When rhombohedral Y2MnZrS6 (R3, rhombohedral) (spin spiral with a rotation angle of 120°) is calculated with HSE06, the computed VBM–CBM gap is 2.46 eV. We ran PBEsol on cubic LiZrRhSi (F-43m, cubic) and found that its ρ is 6.588 g/cm³, its ⟨d_NN⟩ is 2.657 Å, its a-axis lattice constant is 6.136 Å and its ⟨d⟩ from the Rh site to its 8 NNs is 2.657 Å. When orthorhombic VRe (Imma, orthorhombic) is calculated with HSE06, the volume per atom is 13.7 A^3/atom. When monoclinic Ta2MoS5Se (Cm, monoclinic) is calculated with r2SCAN+D3(BJ), the minimum distance from Ta to its nearest neighbors is 2.447 Å and the longest Ta–neighbour distance in the first coordination sphere is 2.585 Å. When monoclinic NbZnI4 (C2/m, monoclinic) (in the unit cell of NbCdI4) is calculated with BEEF-vdW, the computed VBM–CBM gap is 0.00 eV. When tetragonal Ca4Cu8PbGeAs6 (I-42m, tetragonal) is calculated with r2SCAN+SOC, the density of states within about 0.4 eV of the Fermi energy is 0.264 states/eV per atom. When orthorhombic TiCoPtAl (Pmma, orthorhombic) (uniaxially strained by +0.75% along [010]) is calculated with vdW-DF-C09, the density of states within about 0.2 eV of the Fermi energy is 0.690 states/eV per atom. When Cd4HgSe2Te3 (R3m) (+2.4% uniaxial strain along [11-20]) is calculated with r2SCAN, the strain energy is 2.198 meV atom⁻¹ and the σ_uniaxial (tensile > 0) is 0.948 GPa.